Calculated properties

| formula | space group | case | functional | remark | M_tot per cell [μB] | largest single-site spin moment (m_max) [μB] |
|---|---|---|---|---|---|---|
| VS2O8 | R3 | F substituting for O (site 8 of 8), 1 in 24 | DFT (r2SCAN) | - | 4 | 1.445 |
| YScAlN₃ | P3m1, trigonal | neutral vacant Al site, cell size N_atoms = 24 | DFT-PBE | doubtful: the moment doesn't fit the electron count, so bands are partly filled on this k-mesh | 0.769 | 0.117 |
| TiBrCl | P4/nmm | neutral Ti-on-Br antisite, 24-atom cell | DFT-PBEsol | doubtful | 15 | 1.991 |
| Mg2Zn3O5 | Cm | Fe substituting for Zn (site 3 of 3), 1 in 9 | DFT-PBEsol | doubtful: the moment doesn't fit the electron count, so bands are partly filled on this k-mesh | 4.23 | 3.563 |
| monoclinic Ga₂S₃ | Cc, monoclinic | neutral vacant Ga site (site 1 of 2), cell size N_atoms = 30 | DFT-PBE | - | 1 | 0.183 |
| Na₂PdC₂ | P3̄m1, trigonal | B atom occupying a C lattice site, biaxially strained by -2% in the ordered crystal's own (0001) plane, 1 out of 12 | SCAN | - | 1 | 0.282 |
| CdCl₂ | P4̄m2, tetragonal | In atom occupying a Cd lattice site, substituted fraction x = 1/8 | mBJ | - | 1 | 0.495 |
| HfTiSO | P3m1 | neutral O vacancy, 36-atom cell | DFT-PBEsol | doubtful | 0.197 | 0.026 |